Calculated properties

C20H30Se (C2) by r2SCAN+rVV10 shifted to the HSE06 gap => photon energy at which the direct absorption coefficient reaches 1 μm⁻¹ 4.80 eV, calculated E_onset − E_g 0.03 eV, photon energy at which the direct absorption coefficient reaches 10 μm⁻¹ 4.87 eV, α_dir(589 nm) 0.00 per μm, ideal solar cell efficiency for a 0.5 μm thick absorber with direct absorption only 0.0 %
Cs3LaCl6 (C2/c) by r2SCAN+rVV10 shifted to the HSE06 gap => photon energy at which the direct absorption coefficient reaches 1 μm⁻¹ 6.49 eV, calculated E_onset − E_g 0.17 eV, photon energy at which the direct absorption coefficient reaches 10 μm⁻¹ 6.68 eV, α_dir(589 nm) 0.00 per μm, ideal solar cell efficiency for a 0.5 μm thick absorber with direct absorption only 0.0 %
Na2BaSnO4 (I-42m) by r2SCAN shifted to the HSE06 gap => photon energy at which the direct absorption coefficient reaches 1 μm⁻¹ 4.23 eV, calculated E_onset − E_g 0.03 eV, photon energy at which the direct absorption coefficient reaches 10 μm⁻¹ 4.75 eV, α_dir(589 nm) 0.00 per μm, ideal solar cell efficiency for a 0.5 μm thick absorber with direct absorption only 0.0 %
La4MnSi3O13 (P63) by r2SCAN+U shifted to the HSE06 gap => photon energy at which the direct absorption coefficient reaches 1 μm⁻¹ 6.02 eV, calculated E_onset − E_g 0.47 eV, photon energy at which the direct absorption coefficient reaches 10 μm⁻¹ 6.81 eV, α_dir(589 nm) 0.00 per μm, ideal solar cell efficiency for a 0.5 μm thick absorber with direct absorption only 0.0 %
Rb3Pm2DyO6 (C2/m) by r2SCAN shifted to the HSE06 gap (remark: 4f levels left out) => photon energy at which the direct absorption coefficient reaches 1 μm⁻¹ 5.02 eV, calculated E_onset − E_g 0.09 eV, photon energy at which the direct absorption coefficient reaches 10 μm⁻¹ 5.35 eV, α_dir(589 nm) 0.00 per μm, ideal solar cell efficiency for a 0.5 μm thick absorber with direct absorption only 0.0 %
NiSn2F6 (C2/c) by r2SCAN+U shifted to the HSE06 gap => photon energy at which the direct absorption coefficient reaches 1 μm⁻¹ 4.43 eV, calculated E_onset − E_g 0.10 eV, photon energy at which the direct absorption coefficient reaches 10 μm⁻¹ 4.70 eV, α_dir(589 nm) 0.00 per μm, ideal solar cell efficiency for a 0.5 μm thick absorber with direct absorption only 0.0 %
Sr2SiS4 (Ama2) by r2SCAN+rVV10 shifted to the HSE06 gap => photon energy at which the direct absorption coefficient reaches 1 μm⁻¹ 4.61 eV, calculated E_onset − E_g 0.19 eV, photon energy at which the direct absorption coefficient reaches 10 μm⁻¹ 4.93 eV, α_dir(589 nm) 0.00 per μm, ideal solar cell efficiency for a 0.5 μm thick absorber with direct absorption only 0.0 %
SnBr4 (P21/c) by r2SCAN+rVV10 shifted to the HSE06 gap => photon energy at which the direct absorption coefficient reaches 1 μm⁻¹ 3.67 eV, calculated E_onset − E_g 0.02 eV, photon energy at which the direct absorption coefficient reaches 10 μm⁻¹ 3.91 eV, α_dir(589 nm) 0.00 per μm, ideal solar cell efficiency for a 0.5 μm thick absorber with direct absorption only 0.6 %
KBeP (C2/m) by r2SCAN shifted to the HSE06 gap => photon energy at which the direct absorption coefficient reaches 1 μm⁻¹ 3.03 eV, calculated E_onset − E_g 0.27 eV, photon energy at which the direct absorption coefficient reaches 10 μm⁻¹ 3.10 eV, α_dir(589 nm) 0.00 per μm, ideal solar cell efficiency for a 0.5 μm thick absorber with direct absorption only 4.7 %
TlH2SCl (Pmma) by r2SCAN+rVV10 shifted to the HSE06 gap => photon energy at which the direct absorption coefficient reaches 1 μm⁻¹ 3.71 eV, calculated E_onset − E_g 0.09 eV, photon energy at which the direct absorption coefficient reaches 10 μm⁻¹ 4.48 eV, α_dir(589 nm) 0.00 per μm, ideal solar cell efficiency for a 0.5 μm thick absorber with direct absorption only 0.5 %
Na5P3O10·6H2O (P-1) by r2SCAN+rVV10 shifted to the HSE06 gap => photon energy at which the direct absorption coefficient reaches 1 μm⁻¹ 7.40 eV, calculated E_onset − E_g 0.96 eV, photon energy at which the direct absorption coefficient reaches 10 μm⁻¹ 8.63 eV, α_dir(589 nm) 0.00 per μm, ideal solar cell efficiency for a 0.5 μm thick absorber with direct absorption only 0.0 %
KPa2O5F (P4/mmm) by r2SCAN shifted to the HSE06 gap => photon energy at which the direct absorption coefficient reaches 1 μm⁻¹ 5.45 eV, calculated E_onset − E_g 0.40 eV, photon energy at which the direct absorption coefficient reaches 10 μm⁻¹ 5.66 eV, α_dir(589 nm) 0.00 per μm, ideal solar cell efficiency for a 0.5 μm thick absorber with direct absorption only 0.0 %